DFT results

- gaseous Mo(NMe2)3⁺, triplet, cation of: tris(dimethylamido)molybdenum: r2SCAN-D4//ωB97X-D3(BJ) (remark: a ground state's spin is unsure) relative electronic energy of the singlet (triplet = 0) 0.31 eV
- gaseous PtI2, name: platinum diiodide: B2GP-PLYP-D3(BJ)//ωB97X-D3(BJ) (remark: the singlet is spin-contaminated, so the true gap is probably about twice this) relative electronic energy of the singlet (triplet = 0) 0.17 eV
- gaseous Co(SiCl3)(CO)2, name: dicarbonyl(trichlorosilyl)cobalt: ωB97M-V//ωB97X-D3(BJ) (remark: a ground state's spin is unsure) relative electronic energy of the singlet (triplet = 0) 0.10 eV
- gaseous Ti(OMe)⁻, triplet, anion of: methoxotitanium: PBE0-D3(BJ)//ωB97X-D3(BJ) (remark: the singlet is spin-contaminated, so the true gap is probably about twice this) relative electronic energy of the singlet (triplet = 0) 0.38 eV
- gaseous TaCl3Br⁻, triplet, anion of: bromotrichlorotantalum: ωB97M-V//ωB97X-D3(BJ) (remark: the singlet is spin-contaminated, so the true gap may differ much; a ground state's spin is unsure) relative electronic energy of the singlet (triplet = 0) 0.13 eV
- gaseous MoCl3(NEt2), name: trichloro(diethylamido)molybdenum: r2SCAN-D4//ωB97X-D3(BJ) (remark: the singlet is spin-contaminated, so the true gap is probably about twice this) relative electronic energy of the singlet (triplet = 0) 0.33 eV
- gaseous NI2⁻, triplet, in loosely held pieces, anion of: nitrogen diiodide: PBE0-D3(BJ)//ωB97X-D3(BJ) relative electronic energy of the singlet (triplet = 0) 0.35 eV
- gaseous IrO3⁻, triplet, anion of: iridium trioxide: r2SCAN-D4//ωB97X-D3(BJ) (remark: the singlet is spin-contaminated, so the true gap is probably about twice this) relative electronic energy of the singlet (triplet = 0) 0.32 eV
- gaseous Ti(NH2)(NMe2), name: amido(dimethylamido)titanium: PBE0-D3(BJ)//ωB97X-D3(BJ) (remark: the singlet is spin-contaminated, so the true gap is probably about twice this; a structure keeps a stray imaginary mode) relative electronic energy of the singlet (triplet = 0) 0.36 eV
- gaseous WOBr2, name: dibromooxotungsten: PBE0-D3(BJ)//ωB97X-D3(BJ) (remark: the singlet is spin-contaminated, so the true gap may differ much; a ground state's spin is unsure) relative electronic energy of the singlet (triplet = 0) 0.17 eV
- gaseous Sn(OMe)⁻, triplet, anion of: methoxotin: r2SCAN-D4//ωB97X-D3(BJ) (remark: the singlet is spin-contaminated, so the true gap is probably about twice this) relative electronic energy of the singlet (triplet = 0) 0.18 eV
- gaseous MoCl4(OiPr)⁻, triplet, anion of: tetrachloro(isopropoxo)molybdenum: B2GP-PLYP-D3(BJ)//ωB97X-D3(BJ) (remark: the singlet is spin-contaminated, so the true gap is probably about twice this) relative electronic energy of the singlet (triplet = 0) 0.37 eV
- gaseous Ge(dmamp)⁻, triplet, rearranged, anion of: (1-dimethylamino-2-methyl-2-propoxo)germanium: B2GP-PLYP-D3(BJ)//ωB97X-D3(BJ) relative electronic energy of the singlet (triplet = 0) 0.44 eV
- gaseous Ni(NMe2)2, name: bis(dimethylamido)nickel: PBE0-D3(BJ)//ωB97X-D3(BJ) (remark: the singlet is spin-contaminated, so the true gap may differ much; a ground state's spin is unsure) relative electronic energy of the singlet (triplet = 0) 0.14 eV
- gaseous IrMe, name: methyliridium: ωB97M-V//ωB97X-D3(BJ) (remark: the singlet is spin-contaminated, so the true gap is probably about twice this) relative electronic energy of the singlet (triplet = 0) 0.39 eV
- gaseous TaCl(OH)⁺, triplet, cation of: chloro(hydroxo)tantalum: ωB97M-V//ωB97X-D3(BJ) (remark: the singlet is spin-contaminated, so the true gap is probably about twice this) relative electronic energy of the singlet (triplet = 0) 0.10 eV
- gaseous ScI, name: scandium monoiodide: r2SCAN-D4//ωB97X-D3(BJ) (remark: the singlet is spin-contaminated, so the true gap may differ much; a ground state's spin is unsure) relative electronic energy of the singlet (triplet = 0) 0.11 eV
- gaseous Ir(NH3)⁻, triplet, in loosely held pieces, anion of: ammineiridium: r2SCAN-D4//ωB97X-D3(BJ) (remark: the singlet is spin-contaminated, so the true gap is probably about twice this) relative electronic energy of the singlet (triplet = 0) 0.54 eV
- gaseous RhCp(NMe3), name: (cyclopentadienyl)(trimethylamine)rhodium: ωB97M-V//ωB97X-D3(BJ) relative electronic energy of the singlet (triplet = 0) 0.23 eV
- gaseous CuCl(OH)⁺, triplet, cation of: chloro(hydroxo)copper: r2SCAN-D4//ωB97X-D3(BJ) (remark: the singlet is spin-contaminated, so the true gap is probably about twice this; a ground state's spin is unsure) relative electronic energy of the singlet (triplet = 0) 0.20 eV
- gaseous Sn(OtBu)⁻, triplet, anion of: (tert-butoxo)tin: PBE0-D3(BJ)//ωB97X-D3(BJ) (remark: the singlet is spin-contaminated, so the true gap is probably about twice this) relative electronic energy of the singlet (triplet = 0) 0.21 eV
- gaseous NbF2Cl2⁻, triplet, anion of: dichlorodifluoroniobium: PBE0-D3(BJ)//ωB97X-D3(BJ) (remark: the singlet is spin-contaminated, so the true gap may differ much; a ground state's spin is unsure) relative electronic energy of the singlet (triplet = 0) 0.16 eV
- gaseous Nb(NtBu)Br, name: bromo(tert-butylimido)niobium: B2GP-PLYP-D3(BJ)//ωB97X-D3(BJ) (remark: the singlet is spin-contaminated, so the true gap is probably about twice this) relative electronic energy of the singlet (triplet = 0) 0.21 eV
- gaseous RuCl2(NH2)⁻, triplet, anion of: amidodichlororuthenium: r2SCAN-D4//ωB97X-D3(BJ) (remark: the singlet is spin-contaminated, so the true gap is probably about twice this) relative electronic energy of the singlet (triplet = 0) 0.28 eV
- gaseous IrMeF2, name: difluoro(methyl)iridium: B2GP-PLYP-D3(BJ)//ωB97X-D3(BJ) (remark: the singlet is spin-contaminated, so the true gap is probably about twice this) relative electronic energy of the singlet (triplet = 0) 0.39 eV
- gaseous IrF5, name: iridium pentafluoride: ωB97M-V//ωB97X-D3(BJ) (remark: the singlet is spin-contaminated, so the true gap is probably about twice this) relative electronic energy of the singlet (triplet = 0) 0.28 eV
- gaseous As(NMe2), name: (dimethylamido)arsenic: ωB97M-V//ωB97X-D3(BJ) (remark: the singlet is spin-contaminated, so the true gap may differ much; a ground state's spin is unsure) relative electronic energy of the singlet (triplet = 0) -0.01 eV
- gaseous Ta(SH)2⁻, triplet, anion of: bis(sulfanyl)tantalum: r2SCAN-D4//ωB97X-D3(BJ) (remark: the singlet is spin-contaminated, so the true gap is probably about twice this; a ground state's spin is unsure) relative electronic energy of the singlet (triplet = 0) -0.09 eV
- gaseous MoH2F3⁺, triplet, rearranged, cation of: trifluorodihydridomolybdenum: r2SCAN-D4//ωB97X-D3(BJ) (remark: the singlet is spin-contaminated, so the true gap is probably about twice this) relative electronic energy of the singlet (triplet = 0) 0.36 eV
- gaseous TiF(NH3)⁺, triplet, cation of: amminefluorotitanium: ωB97M-V//ωB97X-D3(BJ) (remark: the singlet is spin-contaminated, so the true gap is probably about twice this) relative electronic energy of the singlet (triplet = 0) 0.29 eV
- gaseous ZrCpCl2⁻, triplet, anion of: dichloro(cyclopentadienyl)zirconium: ωB97M-V//ωB97X-D3(BJ) (remark: a ground state's spin is unsure) relative electronic energy of the singlet (triplet = 0) 0.08 eV
- gaseous WClBr2⁺, triplet, cation of: dibromochlorotungsten: ωB97M-V//ωB97X-D3(BJ) (remark: the singlet is spin-contaminated, so the true gap may differ much; a ground state's spin is unsure) relative electronic energy of the singlet (triplet = 0) 0.04 eV